crystal  space group  system  functional  remark  effective mass of electrons [mₑ]
LuScSi2O7  C2  +1.8% shear deformation between [010] and [001]  r2SCAN meta-GGA  -  2.19
In2Al3P2As3  Imm2  -  DFT (PBEsol)  -  0.10
Ge2HfTiO6  Amm2  -  PW91  doubtful  2.19
Zr2SSe3  -  sheet  r2SCAN meta-GGA  doubtful  0.45
Cd3STe2  Cm  +2.4% biaxial strain in the (001) plane  r2SCAN meta-GGA  -  0.10
W2Se3Te  Imm2  -1.2% equibiaxial strain in (010)  PBE+D3(BJ)  doubtful  0.43
CdZnGa4O8  F-43m  -  DFT (PBE)  -  0.22
Ba2Zr7O16  R-3  -  DFT (PBEsol)  doubtful  1.82